DFT results

Task: estimate the r2SCAN result for the Y-V-Co compound Y3VCo8 (R3m).
Answer: average Y Bader charge 1.53 e, average V Bader charge 0.66 e and average Co Bader charge -0.66 e

Q: What does r2SCAN+U give for Ra2Cu2VF12 (radium copper vanadium fluoride) (P-1)?
A: The average Ra Bader charge is 1.81 e, the average Cu Bader charge is 1.43 e, the average V Bader charge is 2.45 e and the average F Bader charge is -0.74 e.